crystal, space group, system, method, remark, result
Y2Mo2Ge2C, -, "thin film exposing the (100) face, ~9 Å thick, indexed on the ordered crystal's axes, outermost Mo replaced by W", LDA, -, vacuum work function 3.9 eV
MgPt2Ga, P4/mmm, -, r2SCAN, -, DOS near EF (about ±0.4 eV) 0.237 states/eV per atom
ordered Ga0.125Al0.875P0.875As0.125, Cm, -, OFR2, doubtful: it includes the strain energy of another functional's geometry, formation energy -0.6 eV/atom
TaNbCo6, P4/mmm, -, PBEsol, -, calculated electronic band gap 0.0 eV
MgY2HfO6, P2_1/c, "neutral missing magnesium atom (v_{Mg}), 40-atom host supercell", HSE06, -, calculated largest energy gap near the Fermi level 5.407 eV; calculated E_LUMO − E_HOMO 0.000 eV; net magnetic moment of the simulation cell (spin only) 2 μB; largest on-site spin moment 0.401 μB
ZrCuAl, P-6m2, "neutral copper-on-aluminum antisite defect (Cu_{Al}), 36-atom host supercell", LDA, -, DOS near EF (about ±0.4 eV) 0.694 states/eV per atom
BaNi2Al9, P6/mmm, "zinc atom occupying a nickel lattice site (Zn_{Ni}), on 1 of 4 sublattice sites", LAK, -, DOS near EF (about ±0.4 eV) 0.382 states/eV per atom
MgAu7Al2, Fmmm, "zinc atom occupying a gold lattice site (Zn_{Au}) (11-fold site), on 1 of 21 sublattice sites", PBEsol, -, lattice constant a 6.039 Å; cell parameter along the b axis 6.044 Å; unit-cell edge length c 19.25 Å; ⟨d⟩ from the doped site to its 11 NNs 2.849 Å; change in cell volume per atom -0.220 %
NdRu2Ge2, I4/mmm, "(100) facet, 8.4 Å thick layer", r2SCAN, -, DOS near EF (about ±0.2 eV) 0.835 states/eV per atom
La3PSe2, Immm, "(001) surface, 19.2 Å film", HSEsol, -, DOS near EF (about ±0.2 eV) 0.365 states/eV per atom
SmCo2B2, I4/mmm, -, PBEsol, -, atomic volume 12 A^3/atom
LaPdAuIn, R3m, -, HSE06, -, DOS near EF (about ±0.4 eV) 0.481 states/eV per atom
Au12Ge, Im-3, -, SOGGA, doubtful: it includes the strain energy of another functional's geometry, formation energy 0.1 eV/atom
Fe3Co5Pd2, P3m1, -, PBEsol, -, lattice constant a 2.564 Å; unit-cell edge length c 20.51 Å
CmCl3, P63/m, "(0001) surface, 4.1 Å film", HISS, -, conduction band minimum below the vacuum level 2.5 eV
AuAsTe, Pca2_1, "isolated sheet, 1-layer-thick film", HSE06+D3, -, cleavage energy Ecl 0.3 J m⁻²
PbTe3, P4/nmm, "(100) facet, 8.9 Å thick layer", r2SCAN+rVV10, -, vacuum work function 4.6 eV
IrAsTe, P2_13, "(001) facet, 15.4 Å thick layer", HISS, -, valence band maximum below the vacuum level 5.5 eV
BaAgGaGe2, I-4m2, "(100) surface, 9.2 Å film", HSE06, -, calculated electronic band gap 0.0 eV
FrNbOBr4, C2, "nitrogen atom occupying an oxygen lattice site (N_{O}), on 1 of 5 sublattice sites", DSH, doubtful, calculated largest energy gap near the Fermi level 2.683 eV
BaSrCrO4, P21/m, "(010) surface, 8.7 Å film", HISS, -, magnetic moment per atom 0.3 μ_B/atom
CaCdPb, P-62m, -, r2SCAN, -, atomic volume 28 A^3/atom
CoCu2Al4, R-3m, "neutral missing copper atom (v_{Cu}), 28-atom cell, μi = μi(pure element)", r2SCAN, -, E_form 1.0 eV
Zr2N2Te, P-3m1, "neutral tellurium-on-zirconium antisite defect (Te_{Zr}), 30-atom host supercell", PBEsol, -, DOS near EF (about ±0.4 eV) 0.125 states/eV per atom
HfSn2S2Se4, -, isolated sheet, HISS, -, valence band maximum below the vacuum level 6.8 eV
NbSn3S7Se, P3m1, "arsenic atom occupying a selenium lattice site (As_{Se}), on 1 of 4 sublattice sites", r2SCAN+D3(BJ), -, DOS near EF (about ±0.4 eV) 0.180 states/eV per atom
Ga5As3Sb2, I-4m2, -, SevenNet-l3i5 (machine-learned potential), -, formation energy -0.2 eV/atom
CsCl-type CoSi, Pm-3m, "Nb substituting for Co, 1 in 16", r2SCAN+rVV10, -, DOS near EF (about ±0.4 eV) 0.265 states/eV per atom; electron spin polarization in an energy window around EF -0.37 %; net magnetic moment of the simulation cell (spin only) 11.93 μB; largest on-site spin moment 0.980 μB
Ti8MnCu3, P4/mmm, "platinum atom occupying a copper lattice site (Pt_{Cu}) (site 1 of 2), on 1 of 12 sublattice sites", r2SCAN, -, substitution energy -1.9 eV
Y3NiIn2Ga3, P-62m, -, r2SCAN, -, DOS near EF (about ±0.2 eV) 0.370 states/eV per atom
Sn3ZnO4, Amm2, "gallium atom occupying a zinc lattice site (Ga_{Zn}) (site 1 of 2), on 1 of 4 sublattice sites", r2SCAN+D3(BJ), -, substitution energy 0.1 eV
Fe4RhPt, P2/m, -, r2SCAN, -, DOS near EF (about ±0.4 eV) 0.657 states/eV per atom; electron spin polarization in an energy window around EF -63.04 %; largest on-site spin moment 3.070 μB